First-principles data

Compound  Case  Theory  Remark  Result
amorphous Si3N4 with 4.3 NH2 and 4.3 NH per nm²  reaction [C11H19O2]* + Ru(EtCp)2 → EtCp* + [C11H19O2]Ru(EtCp) (Ru(EtCp)2 = bis(ethylcyclopentadienyl)ruthenium) at a full inhibitor layer of 2,2,6,6-tetramethyl-3,5-heptanedione (enol) (bound by Hthd + NH2* → C11H19O2* + NH3; 1.7 per nm²), 1.16 nm² cell, gas at 10 Pa  transition-state theory on optB88-vdW//r²SCAN+rVV10  not checked against measurements; from a constrained structure, not a true saddle; its edge-sharing tetrahedra may be unusually reactive; one patch of a glass that a learned potential made; the slab has a lower form; with estimated vibrations  base-10 logarithm of the unimolecular rate constant from the adsorbed state in s⁻¹ at 250 °C -87.4
bare Ru(0001)  reaction Ru(dmbd)(CO)3 → Ru(dmbd)(CO)3* (between the inhibitors; Ru(dmbd)(CO)3 = tricarbonyl(2,3-dimethylbutadiene)ruthenium) at a full inhibitor layer of acetylacetone (enol) (bound by Hacac → C5H7O2* + ½ H2; 2.5 per nm²), less one molecule per cell,, 1.57 nm² cell, gas at 10 Pa  transition-state theory on optB88-vdW//r²SCAN+rVV10  not checked against measurements; from a constrained structure, not a true saddle; the top may be a constrained point on the way into the layer; with estimated vibrations  base-10 logarithm of the unimolecular rate constant from the adsorbed state in s⁻¹ at 250 °C 8.1
Si(100)-(2×1), with one H on each dimer atom  reaction Si-H* + Ru(tmm)(CO)3 → Si-Ru(CO)3(tmm·H)* (Ru(tmm)(CO)3 = tricarbonyl(trimethylenemethane)ruthenium) at a full inhibitor layer of butylphosphonic acid (bound by BuPO3H2 + H* → PC4H10O3* + H2; 5.1 per nm²), less one molecule per cell,, 1.18 nm² cell, gas at 10 Pa  transition-state theory on rev-vdW-DF2//r²SCAN+rVV10  not checked against measurements; a surface atom is drawn up, over an unknown barrier; from a constrained structure, not a true saddle; other bonds change too; with estimated vibrations  base-10 logarithm of the unimolecular rate constant from the adsorbed state in s⁻¹ at 250 °C -39.5
clean (100)-oriented TiN surface  reaction [C2HN3]H* + RuO4 → [C2HN3]ORuO2(OH)* at a full inhibitor layer of 1,2,4-triazole (bound by triazole → C2H2N3* + ½ H2; 5.6 per nm²), supercell area 1.78 nm², p$_{gas}$ = 10 Pa  transition-state theory on rev-vdW-DF2//r²SCAN+rVV10  not checked against measurements; with estimated vibrations  base-10 logarithm of the unimolecular rate constant from the adsorbed state in s⁻¹ at 250 °C -3.2
a-SiO$_{2}$ (4.1 OH/nm²)  reaction O-H* + MoO2Cl2 → O-MoO2Cl* + HCl at a full inhibitor layer of ethanol (bound by EtOH + OH* → C2H5O* + H2O; 3.4 per nm²), supercell area 1.45 nm², p$_{gas}$ = 10 Pa  transition-state theory on HSE06-D3(BJ)//r²SCAN+rVV10  not checked against measurements; one patch of a glass that a learned potential made; the slab has a lower form; with estimated vibrations  base-10 logarithm of the unimolecular rate constant from the adsorbed state in s⁻¹ at 400 °C 2.3
a-Ta$_{2}$O$_{5}$ (4.7 OH/nm²)  reaction [C5H7O2]* + HfCl4 → Cl* + [C5H7O2]HfCl3* at a full inhibitor layer of acetylacetone (enol) (bound by Hacac + OH* → C5H7O2* + H2O; 3.1 per nm²), less one molecule per cell,, supercell area 1.27 nm², p$_{gas}$ = 10 Pa  transition-state theory on rev-vdW-DF2//r²SCAN+rVV10  not checked against measurements; a higher saddle may lie on the way; from a constrained structure, not a true saddle; one patch of a glass that a learned potential made; the slab has a lower form; with estimated vibrations  base-10 logarithm of the unimolecular rate constant from the adsorbed state in s⁻¹ at 250 °C -2.9
AlN(0001) with 3/4 ML NH$_{2}$ and 1/4 ML NH$_{3}$ on the top-layer Al atoms  reaction N-H* + Ru(tmm)(CO)3 → N-Ru(CO)3(tmm·H)* (with one of the surface's NH2 pulled off it and onto the Ru in the product's settled form, so that the unit has no bond to the surface; Ru(tmm)(CO)3 = tricarbonyl(trimethylenemethane)ruthenium), supercell area 1.00 nm², p$_{gas}$ = 10 Pa  transition-state theory on ωB97M-V//r²SCAN+rVV10  r2SCAN+rVV10 missed its lab check on sticking probabilities; a lower path may exist; other bonds change too; the polar slab has an unscreened field; with estimated vibrations  base-10 logarithm of the unimolecular rate constant from the adsorbed state in s⁻¹ at 250 °C -12.8
a-HfO$_{2}$ (6.7 OH/nm²)  reaction O-H* + HfCp2Me2 → O-Hf(C5H5)Me2* + CpH (HfCp2Me2 = bis(cyclopentadienyl)dimethylhafnium) at a full inhibitor layer of bis(dimethylamino)dimethylsilane (bound by SiMe2(NMe2)2 + H* → SiC4H12N* + C2H7N; 1.7 per nm²), supercell area 1.19 nm², p$_{gas}$ = 10 Pa  transition-state theory on optB88-vdW//r²SCAN+rVV10  not checked against measurements; an upper limit; from a constrained structure, not a true saddle; includes a rearrangement of the surface; one patch of a glass that a learned potential made; the true top may be higher; with estimated vibrations  base-10 logarithm of the unimolecular rate constant from the adsorbed state in s⁻¹ at 250 °C -13.2
pristine Cu(111)  reaction HfCp(NMe2)3 → Hf(C5H5)(NMe2)2* + NMe2* (HfCp(NMe2)3 = (cyclopentadienyl)tris(dimethylamido)hafnium) at a full inhibitor layer of butyl(dimethylamino)dimethylsilane (bound by SiMe2(nBu)(NMe2) → SiC8H20N* + ½ H2; 1.3 per nm²), less one molecule per cell,, supercell area 1.48 nm², p$_{gas}$ = 10 Pa  transition-state theory on rev-vdW-DF2//r²SCAN+rVV10  not checked against measurements; the inhibitors move aside, over an unknown barrier; with estimated vibrations  base-10 logarithm of the unimolecular rate constant from the adsorbed state in s⁻¹ at 250 °C -0.9
NH$_{2}$/OH/NH-terminated amorphous Si$_{2}$N$_{2}$O (1.7, 3.4 and 3.4 groups/nm², respectively)  reaction BuSH → SBu* + H* (by S-H scission, opening one of the surface's Si-N bonds; BuSH = butanethiol), supercell area 1.18 nm², p$_{gas}$ = 10 Pa  transition-state theory on optB88-vdW//r²SCAN+rVV10  r2SCAN+rVV10 missed its lab check on sticking probabilities; its edge-sharing tetrahedra may be unusually reactive; one patch of a glass that a learned potential made; the slab has a lower form; with estimated vibrations  base-10 logarithm of the unimolecular rate constant from the adsorbed state in s⁻¹ at 250 °C -3.1
Cu2O(100) with 5.6 bridging OH per nm² (a model of copper's native oxide), carrying the product of O-H* + Ru(PhEt)(Et-chd) → O-Ru(PhEt)(Et-chd·H)*  reaction Ru(PhEt)(Et-chd·H)* + H2 → RuH(PhEt)* + Et-chd·H2, supercell area 1.43 nm², p$_{gas}$ = 10 Pa  transition-state theory on optB88-vdW//r²SCAN+rVV10  not checked against measurements; a lower path may exist; a spin crossing wasn't calculated; an unconfirmed saddle; its electronic state is in doubt; the path was followed in a higher electronic state; the saddle may be that of another motion; with estimated vibrations  base-10 logarithm of the unimolecular rate constant from the adsorbed state in s⁻¹ at 250 °C 2.3
hydroxylated monoclinic ZrO2(-111), with 4.5 bridging OH per nm²  reaction O-H* + MoO2Cl2 → O-MoO2Cl* + HCl at a full inhibitor layer of butanal (bound by butanal + H* → C4H9O*; 3.0 per nm²), 1.33 nm² cell, gas at 10 Pa  transition-state theory on ωB97M-V//r²SCAN+rVV10  not checked against measurements; a lower path may exist; from a constrained structure, not a true saddle; the top may be a constrained point on the way into the layer; with estimated vibrations  base-10 logarithm of the unimolecular rate constant from the adsorbed state in s⁻¹ at 400 °C 5.2
pristine W(110)  reaction Hf(MeCp)2Me(OMe) → Hf(MeCp)2(OMe)* + Me* (Hf(MeCp)2Me(OMe) = methoxo(methyl)bis(methylcyclopentadienyl)hafnium) at a full inhibitor layer of (dimethylamino)trimethylsilane (bound by SiMe3(NMe2) → SiC5H14N* + ½ H2; 2.0 per nm²), supercell area 1.48 nm², p$_{gas}$ = 10 Pa  transition-state theory on rev-vdW-DF2//r²SCAN+rVV10  not checked against measurements; an unconfirmed saddle; the inhibitors move aside, over an unknown barrier; with estimated vibrations  base-10 logarithm of the unimolecular rate constant from the adsorbed state in s⁻¹ at 250 °C -6.9
pristine Pt(111)  reaction Ru(tmm)(CO)3 → Ru(tmm)(CO)2* + CO* (Ru(tmm)(CO)3 = tricarbonyl(trimethylenemethane)ruthenium) at a full inhibitor layer of butanethiol (bound by BuSH → C4H9S* + ½ H2; 5.4 per nm²), less one molecule per cell,, supercell area 1.67 nm², p$_{gas}$ = 10 Pa  transition-state theory on optB88-vdW//r²SCAN+rVV10  not checked against measurements; a higher saddle may lie on the way; from a constrained structure, not a true saddle; with estimated vibrations  base-10 logarithm of the unimolecular rate constant from the adsorbed state in s⁻¹ at 250 °C 5.5
amorphous WO$_{3}$ with 4.1 OH/nm² (model of the native oxide on W)  reaction [C4H10O3P]* + Ru(tmm)(CO)3 → [C4H10O3P]Ru(tmm)(CO)2* + CO (Ru(tmm)(CO)3 = tricarbonyl(trimethylenemethane)ruthenium) at a full inhibitor layer of butylphosphonic acid (bound by BuPO3H2 + OH* → PC4H10O3* + H2O; 1.4 per nm²), supercell area 1.46 nm², p$_{gas}$ = 10 Pa  transition-state theory on rev-vdW-DF2//r²SCAN+rVV10  not checked against measurements; from a constrained structure, not a true saddle; its electronic state is in doubt; may be too low, as electrons probably enter the slab's coarsely sampled conduction band; one patch of a glass that a learned potential made; with estimated vibrations  base-10 logarithm of the unimolecular rate constant from the adsorbed state in s⁻¹ at 250 °C -7.1
a-Al$_{2}$O$_{3}$ (7.2 OH/nm²)  reaction O-H* + MoOCl4 → O-MoOCl3* + HCl at a full inhibitor layer of ethanol (bound by EtOH + OH* → C2H5O* + H2O; 5.4 per nm²), less one molecule per cell,, supercell area 1.11 nm², p$_{gas}$ = 10 Pa  transition-state theory on rev-vdW-DF2//r²SCAN+rVV10  not checked against measurements; from a constrained structure, not a true saddle; one patch of a glass that a learned potential made; the slab has a lower form; with estimated vibrations  base-10 logarithm of the unimolecular rate constant from the adsorbed state in s⁻¹ at 400 °C -1.9
bare WC(0001), ending in W  reaction [C6H5N]H* + Ru(EtCp)2 → [C6H5N]Ru(EtCp)* + EtCpH (Ru(EtCp)2 = bis(ethylcyclopentadienyl)ruthenium) at a full inhibitor layer of aniline (bound by aniline → C6H6N* + ½ H2; 3.4 per nm²), supercell area 0.88 nm², p$_{gas}$ = 10 Pa  transition-state theory on rev-vdW-DF2//r²SCAN+rVV10  not checked against measurements; crowded by its periodic images; with estimated vibrations  base-10 logarithm of the unimolecular rate constant from the adsorbed state in s⁻¹ at 250 °C -3.2